PET-OMAD-S (machine-learned potential) run on Pb4SnSe2Te3 (space group R3m) finished: E_f = -0.4 eV atom⁻¹
SevenNet-l3i5 (machine-learned potential) run on Mo2HfVN4 (space group R3m) finished: E_f = -0.8 eV atom⁻¹
PBEsol run on Ta2TiSi2C5 (space group P3m1), 15 GPa finished: computed E_g = 0.0 eV
HISS run on Hg2MnPN4 (space group Fmm2) finished: net spin moment = 0.0 μ_B/atom
HSE06 run on Zr2GeAs3 (space group P-4m2) finished: computed E_g = 0.0 eV
AM05 run on SrAl2O4 (space group P21/m) (remark: doubtful) finished: CBM effective mass = 0.43 m_e
HSE06 run on Cd3Al2Se6 (space group R3) finished: computed direct band gap = 2.432 eV
PET-OMAD-S (machine-learned potential) run on ordered TiMo0.5W0.5Ag3Al3 (space group Fmmm), uniaxial [010] strain of +2.4% (remark: doubtful: it relaxed to a cell whose proportions differ from the given one's by over 8%) finished: strain energy per atom = 2.876 meV/atom, σ (uniaxial, tension positive) = 2.864 GPa
RPA@r2SCAN run on HgO (space group F-43m) (remark: doubtful: it includes the strain energy of another functional's geometry) finished: relative total energy (Pnma phase taken as zero) = 165.3 meV/atom
r2SCAN run on Ba2AsBr (space group R-3m) finished: bulk modulus B_0 = 27 GPa
PBEsol run on InPbSb (space group P63mc), +3% biaxial strain in (0001), no Poisson relaxation finished: strain energy per atom = 13.53 meV/atom, mean in-plane stress σ_∥ (positive = tensile) = 2.143 GPa
PBEsol run on Nb2Hf2C3 (space group R3m) finished: computed E_g = 0.0 eV
LDA run on Ba2AsTaO6 (space group Fm-3m) finished: hole effective mass (harmonic mean over directions) = 0.330 m_e, VRH shear modulus G = 82.41 GPa, VRH Young's modulus = 211.9 GPa, ν (Hill average) = 0.286, longitudinal acoustic velocity (polycrystalline average) = 6.024 km/s
PET-MAD-S 1.6 (machine-learned potential) run on Sr2HfZrSb4 (space group P2/m) finished: VRH shear modulus G = 31.80 GPa, VRH Young's modulus = 79.48 GPa, ν (Hill average) = 0.249, longitudinal acoustic velocity (polycrystalline average) = 3.849 km/s, S-wave velocity of the polycrystalline material = 2.224 km/s, Debye temperature (elastic) = 236.3 K
LDA run on D0a MoNi3, (001) plane strained biaxially by +0.8% finished: mean density of states in a window of roughly ±0.2 eV centred on E_F = 0.816 states/eV per atom
LDA run on Ga6N2P3Sb (space group Pm) finished: mean density of states in a window of roughly ±0.4 eV centred on E_F = 0.095 states/eV per atom
PBEsol run on fcc Ta (remark: doubtful: the cell is unstable against strain in DFT) finished: elastic constant C11 = 107.4 GPa, elastic constant C12 = 251.3 GPa, elastic constant C44 = 51.90 GPa
MACE-MPA-0 (machine-learned potential) run on Ga2AlB2As5 (space group Cm) finished: average volume per atom = 19 A^3/atom
r2SCAN run on ZrNbAg12Sb2 (space group I4/mmm), at the lattice parameters of ZrNbPd12Sb2 finished: average nearest-neighbor distance = 2.807 Å, average Ag-site bond length (12 nearest neighbors) = 2.826 Å
TASK run on COSe (space group R3m) (remark: doubtful) finished: hole effective mass (harmonic mean over directions) = 3.419 m_e
r2SCAN run on VO2 (space group Pbcn) finished: computed E_g = 0.0 eV [experiment: VO2 (P21/c): band gap 0.6 eV (298 K)]
HISS+SOC run on TaV2Ni6Hg3 (space group Cmmm), at the lattice parameters of TaV2Ni6Zn3 finished: mean density of states in a window of roughly ±0.4 eV centred on E_F = 0.400 states/eV per atom
PBEsol run on CoNi4Ag3 (space group Cmmm) finished: E_f = 0.3 eV atom⁻¹
AM05 run on KBaSb (space group P-62m) finished: Debye temperature (elastic) = 174.8 K
LDA run on NiCuF6 (space group R-3) (remark: doubtful: it includes the strain energy of another functional's geometry) finished: E_f = -1.7 eV atom⁻¹
PBEsol+D3 run on InAl3As3P (space group Amm2) (remark: doubtful: it includes the strain energy of another functional's geometry) finished: E_f = -0.4 eV atom⁻¹
MACE-MPA-0 (machine-learned potential) run on InN (space group R3m) finished: E_f = 0.0 eV atom⁻¹ [experiment: InN (P63mc): formation enthalpy -4.2 kcal/mol (298 K)]
PBEsol run on Mg2Pt4B (space group Cmmm) (remark: without LO-TO splitting) finished: maximum zone-center phonon frequency (no LO-TO splitting) = 575 cm-1
PBEsol run on ordered K2Na0.5Li0.5BP2 (space group Cm), 1 GPa finished: average volume per atom = 24 A^3/atom
r2SCAN run on ordered Ga0.75Al0.25P0.625Sb0.375 (space group R3m), (11-20) plane strained biaxially by +0.8% finished: average volume per atom = 24 A^3/atom
r2SCAN+rVV10 run on C7H9NO2S (space group P1) (remark: doubtful) finished: CBM effective mass = 1.82 m_e
HSE06 run on K2MnGeF6 (space group R-3), spins up-up-down finished: net spin moment = 0.2 μ_B/atom